Computed values

According to LAK on r2SCAN geometries, an O atom (neighbours Ga at 1.87 Å (which has 4 O), Ga at 1.90 Å (4 O), In at 2.13 Å (5 O); 2.42 Å from the defect) at an O vacancy (charge +2; the missing O was bonded to 3 In and 1 Ga; nearest metals In at 2.2 Å, Ga at 2.4 Å, In at 2.4 Å, In at 2.6 Å and Ga at 3.4 Å) in InGaZnO4 in the amorphous phase (remark: such values missed their lab check; a learned potential made the glass) has a C_Q(¹⁷O) of 6.54 MHz and an asymmetry parameter η of the electric field gradient tensor of 0.18.

At the LAK on r2SCAN geometries level, an O atom (neighbours Zn at 1.86 Å (which has 4 O), Zn at 1.88 Å (4 O), In at 2.05 Å (5 O); 2.45 Å from the defect) at interstitial H (charge -1; as H on metal; nearest metals In at 1.9 Å, In at 2.1 Å, In at 3.0 Å, Zn at 3.3 Å and Ga at 3.6 Å) in non-crystalline In–Ga–Zn oxide with [In]:[Ga]:[Zn] = 4:2:3 (remark: such values missed their lab check; a learned potential made the glass; usually not the lowest form at this charge) shows a C_Q(¹⁷O) of 4.83 MHz and an asymmetry parameter η of the electric field gradient tensor of 0.32.

According to r2SCAN, an O atom (bonded to 3 In; 4.00 Å from the defect) at an O vacancy holding one H (charge +1; as H on metal; the missing O was bonded to 2 In and 1 Ga; nearest metals Ga at 2.0 Å, In at 2.4 Å, In at 2.7 Å, In at 3.1 Å and In at 3.3 Å) in non-crystalline In–Ga–Zn oxide with [In]:[Ga]:[Zn] = 10:1:1 (remark: such values missed their lab check; a learned potential made the glass) has a C_Q(¹⁷O) of 2.88 MHz and an asymmetry parameter η of the electric field gradient tensor of 0.89.

At the r2SCAN level, an O atom (bonded to 2 In and 1 Ga; 3.19 Å from the defect) at an O vacancy (charge 0; the missing O was bonded to 1 In, 1 Ga and 1 Zn; nearest metals Zn at 1.5 Å, Ga at 1.6 Å, In at 2.5 Å, Ga at 3.1 Å and Ga at 3.1 Å) in non-crystalline In–Ga–Zn oxide with [In]:[Ga]:[Zn] = 1:3:2 (remark: such values missed their lab check; a learned potential made the glass) shows a C_Q(¹⁷O) of 5.01 MHz and an asymmetry parameter η of the electric field gradient tensor of 0.58.

According to r2SCAN, an O atom (bonded to 1 In and 3 Zn; 3.85 Å from the defect) at an O vacancy holding one H (charge -1; as H on metal; the missing O was bonded to 1 In and 2 Zn; nearest metals Zn at 1.9 Å, Zn at 2.3 Å, Zn at 2.9 Å, In at 2.9 Å and Zn at 3.3 Å) in non-crystalline In–Ga–Zn oxide with [In]:[Ga]:[Zn] = 1:1:2 (remark: such values missed their lab check; a learned potential made the glass; it may ionize in a larger cell; metals trap two of the electrons, and in HSE06 such forms are almost never as stable as charge +1; includes a lasting rearrangement of the glass) has a C_Q(¹⁷O) of -2.94 MHz and an asymmetry parameter η of the electric field gradient tensor of 0.61.

At the HSE06 on r2SCAN geometries level, an O atom (bonded to 2 Ga and 1 Zn; 2.58 Å from the defect) at an O vacancy holding one H (charge +1; as H on metal; the missing O was bonded to 2 In and 1 Ga; nearest metals Ga at 1.6 Å, In at 2.2 Å, In at 2.6 Å, In at 3.2 Å and In at 3.6 Å) in amorphous In-Ga-Zn oxide (In:Ga:Zn = 3:1:1) (remark: such values missed their lab check; a learned potential made the glass) shows a C_Q(¹⁷O) of -4.44 MHz.

According to LAK on r2SCAN geometries, an O atom (bonded to 1 Ga and 2 Zn; 2.79 Å from the defect) at an O vacancy holding one H (charge -1; as H on metal; the missing O was bonded to 2 Ga and 1 Zn; nearest metals Ga at 1.6 Å, Ga at 1.7 Å, Zn at 2.1 Å, Zn at 2.6 Å and Zn at 3.5 Å) in amorphous oxide of Ga and Zn in the atomic ratio 1:2 (remark: such values missed their lab check; a learned potential made the glass; metals trap two of the electrons, and in HSE06 such forms are almost never as stable as charge +1) has a C_Q(¹⁷O) of 4.43 MHz.

According to LAK on r2SCAN geometries, an O atom (bonded to 1 In and 2 Ga; 2.44 Å from the defect) at interstitial H (charge +1; as a hydroxyl; nearest metals Zn at 2.4 Å, Ga at 2.4 Å, In at 2.4 Å, Ga at 2.8 Å and In at 2.8 Å) in non-crystalline In–Ga–Zn oxide with [In]:[Ga]:[Zn] = 1:2:1 (remark: such values missed their lab check; a learned potential made the glass) has a C_Q(¹⁷O) of 5.81 MHz.

At the HSE06 on r2SCAN geometries level, an O atom (bonded to 2 In and 1 Ga at 1.86 to 2.12 Å) in non-crystalline In–Ga–Zn oxide with [In]:[Ga]:[Zn] = 4:1:1 (melt-quench model no. 1, without defects) (remark: such values missed their lab check; a learned potential made the glass) shows a C_Q(¹⁷O) of 5.18 MHz.

According to LAK on r2SCAN geometries, an O atom (bonded to 1 In, 1 Ga and 2 Zn; 3.81 Å from the defect) at an O vacancy holding two H (charge +2; as one H on metal and a hydroxyl; the missing O was bonded to 1 In, 1 Ga and 1 Zn; nearest metals Ga at 1.8 Å, Zn at 2.1 Å, In at 2.1 Å, Ga at 3.0 Å and Zn at 3.6 Å) in non-crystalline In–Ga–Zn oxide with [In]:[Ga]:[Zn] = 2:1:1 (remark: such values missed their lab check; a learned potential made the glass; includes a lasting rearrangement of the glass) has a C_Q(¹⁷O) of 2.98 MHz.

According to LAK on r2SCAN geometries, an O atom (bonded to 2 In and 1 Zn; 1.67 Å from the defect) at interstitial H (charge +1; as a hydroxyl; nearest metals Zn at 2.3 Å, Zn at 2.3 Å, In at 2.6 Å, In at 2.9 Å and In at 3.0 Å) in non-crystalline In–Ga–Zn oxide with [In]:[Ga]:[Zn] = 3:1:2 (remark: such values missed their lab check; a learned potential made the glass) has a C_Q(¹⁷O) of 4.08 MHz.

At the r2SCAN level, an O atom (of a hydroxyl; neighbours In at 2.11 Å (which has 4 O), In at 2.18 Å (6 O); H at 0.992 Å; 0.99 Å from the defect) at an O vacancy holding two H (charge +2; as one H on metal and a hydroxyl; the missing O was bonded to 2 In and 2 Zn; nearest metals Zn at 1.9 Å, In at 2.0 Å, In at 2.3 Å, Zn at 3.0 Å and Zn at 3.5 Å) in amorphous oxide of In and Zn in the atomic ratio 1:2 (remark: such values missed their lab check; a learned potential made the glass; the sign means little, as η is near 1) shows a C_Q(¹⁷O) of 5.61 MHz and an asymmetry parameter η of the electric field gradient tensor of 0.86.

At the HSE06 on r2SCAN geometries level, an O atom (bonded to 3 In and 1 Zn; 2.99 Å from the defect) at an O vacancy (charge 0; the missing O was bonded to 2 In and 1 Ga; nearest metals In at 1.7 Å, In at 1.8 Å, Ga at 2.4 Å, In at 3.0 Å and Ga at 3.4 Å) in non-crystalline In–Ga–Zn oxide with [In]:[Ga]:[Zn] = 3:2:1 (remark: such values missed their lab check; a learned potential made the glass) shows a C_Q(¹⁷O) of 2.55 MHz.

At the HSE06 on r2SCAN geometries level, an O atom (bonded to 4 In; to 3 In without the defect; 2.66 Å from the defect) at an O vacancy holding two H (charge +2; as one H on metal and a hydroxyl; the missing O was bonded to 3 In; nearest metals In at 1.8 Å, In at 2.2 Å, In at 2.3 Å, In at 3.7 Å and In at 3.7 Å) in amorphous oxide of In and Ga in the atomic ratio 3:1 (remark: such values missed their lab check; a learned potential made the glass) shows a C_Q(¹⁷O) of 1.26 MHz.

According to LAK on r2SCAN geometries, an O atom (bonded to 2 In and 2 Zn at 1.98 to 2.29 Å) in amorphous oxide of In and Zn in the atomic ratio 1:3 (melt-quench model no. 1, without defects) (remark: such values missed their lab check; a learned potential made the glass) has a C_Q(¹⁷O) of 3.02 MHz.

According to HSE06 on r2SCAN geometries, an O atom (bonded to 1 Ga and 2 Zn; 3.94 Å from the defect) at interstitial H (charge +1; as a hydroxyl; nearest metals Zn at 2.4 Å, Zn at 2.4 Å, Zn at 2.5 Å, Ga at 2.6 Å and Ga at 2.7 Å) in amorphous Ga-Zn oxide (Ga:Zn = 1:1) (remark: such values missed their lab check; a learned potential made the glass; includes a lasting rearrangement of the glass) has a C_Q(¹⁷O) of 5.45 MHz.

According to HSE06 on r2SCAN geometries, an O atom (neighbours In at 2.13 Å (which has 5 O), In at 2.15 Å (6 O), In at 2.51 Å (6 O), In at 2.54 Å (6 O); 1.97 Å from the defect) at an O vacancy (charge +2; the missing O was bonded to 4 In; nearest metals In at 2.0 Å, In at 2.4 Å, In at 2.5 Å, In at 2.7 Å and In at 3.2 Å) in amorphous In2O3 (remark: such values missed their lab check; a learned potential made the glass; includes a lasting rearrangement of the glass) has a C_Q(¹⁷O) of -1.56 MHz and an asymmetry parameter η of the electric field gradient tensor of 0.88.

According to LAK on r2SCAN geometries, an O atom (bonded to 2 In and 2 Zn; to 1 In and 3 Zn without the defect; 3.62 Å from the defect) at interstitial H (charge +1; as a hydroxyl; nearest metals In at 2.3 Å, Zn at 2.5 Å, In at 2.6 Å, In at 2.6 Å and In at 2.9 Å) in amorphous oxide of In and Zn in the atomic ratio 1:1 (remark: such values missed their lab check; a learned potential made the glass) has a C_Q(¹⁷O) of 2.91 MHz.

According to HSE06 on r2SCAN geometries, an O atom (bonded to 3 In at 2.10 to 2.16 Å) in amorphous oxide of In and Zn in the atomic ratio 2:1 (melt-quench model no. 1, without defects) (remark: such values missed their lab check; a learned potential made the glass) has a C_Q(¹⁷O) of 3.63 MHz.

At the r2SCAN level, an O atom (bonded to 3 Ga; 3.43 Å from the defect) at an O vacancy (charge 0; the missing O was bonded to 1 In and 3 Ga; nearest metals In at 1.8 Å, Ga at 2.0 Å, Ga at 2.3 Å, Ga at 2.3 Å and Zn at 3.5 Å) in amorphous In-Ga-Zn oxide (In:Ga:Zn = 2:3:1) (remark: such values missed their lab check; a learned potential made the glass) shows a C_Q(¹⁷O) of 5.41 MHz and an asymmetry parameter η of the electric field gradient tensor of 0.50.

At the r2SCAN level, an O atom (bonded to 1 In and 3 Zn; 3.61 Å from the defect) at an O vacancy holding two H (charge +2; as one H on metal and a hydroxyl; the missing O was bonded to 1 In and 3 Zn; nearest metals Zn at 1.9 Å, Zn at 2.2 Å, In at 2.3 Å, Zn at 2.8 Å and Zn at 3.1 Å) in amorphous oxide of In and Zn in the atomic ratio 1:5 (remark: such values missed their lab check; a learned potential made the glass; the sign means little, as η is near 1) shows a C_Q(¹⁷O) of -1.14 MHz and an asymmetry parameter η of the electric field gradient tensor of 0.91.

At the LAK on r2SCAN geometries level, an O atom (bonded to 1 Ga and 3 Zn; 3.00 Å from the defect) at an O vacancy holding one H (charge -1; as H on metal; the missing O was bonded to 2 Ga and 1 Zn; nearest metals Ga at 1.8 Å, Zn at 1.9 Å, Ga at 2.7 Å, Ga at 3.1 Å and Ga at 3.4 Å) in non-crystalline In–Ga–Zn oxide with [In]:[Ga]:[Zn] = 1:1:4 (remark: such values missed their lab check; a learned potential made the glass; it may ionize in a larger cell; metals trap two of the electrons, and in HSE06 such forms are almost never as stable as charge +1) shows a C_Q(¹⁷O) of -2.30 MHz.